formula & space group & case & method & result \\
\hline
NbTaC$_{2}$ & P4/mmm & - & r2SCAN+rVV10 & formation energy from the elements -0.7 eV/atom \\
TaNbNi$_{2}$Al$_{4}$ & Cm & +1.5% biaxial strain in the (001) plane & DFT-PBEsol & near-Fermi-level density of states (DOS, window half-width ≈ 0.2 eV) 0.770 states/eV per atom; elastic strain energy 2.762 meV per atom; mean in-plane stress (negative in compression) 1.994 GPa \\
TiPtSi & F-43m & -0.8% biaxial strain in the (001) plane & GW (G0W0 from PBEsol) & calculated energy band gap 1.2 eV \\
MgCd$_{2}$Zn$_{2}$Te$_{5}$ & Imm2 & - & DFT-PBEsol & reciprocal of the direction-averaged inverse hole effective mass 0.207 m0 \\
CsNaS & P4/nmm & - & PBE0@PBE & calculated energy band gap 4.1 eV \\
Li3NbS4 & P-43m & +0.75% biaxial strain in the (001) plane & HSE06@PBE & calculated energy band gap 4.1 eV \\
ScTaB4 & Pmmm & -1.5% biaxial strain in the (001) plane & revPBE & near-Fermi-level density of states (DOS, window half-width ≈ 0.2 eV) 0.114 states/eV per atom \\
PbGePAs & R3m & - & rev-vdW-DF2 & formation energy from the elements 0.2 eV/atom \\